DFT results

crystal & system & theory & remark & mean bond length of O bound to 2 cations (at the face with the higher vacuum level) [Å] & mean Bader charge of O bound to 2 cations (at the face with the higher vacuum level) [e] & mean bond length of O bound to 3 cations (at the face with the higher vacuum level) [Å] & mean Bader charge of O bound to 3 cations (at the face with the higher vacuum level) [e] & mean bond length of O bound to 4 cations (at the face with the higher vacuum level) [Å] & mean Bader charge of O bound to 4 cations (at the face with the higher vacuum level) [e] \\
\hline
freestanding Hf$_{0.5}$Zr$_{0.5}$O$_{2}$ membrane with (001) faces and 6 cation layers, derived from the monoclinic P21/c polymorph & alternating Hf/Zr planes, under +1.5% in-plane biaxial strain, no adsorbates & r2SCAN+rVV10 & not checked against measurements & 2.05 & -1.28 & 2.06 & -1.28 & 2.26 & -1.37 \\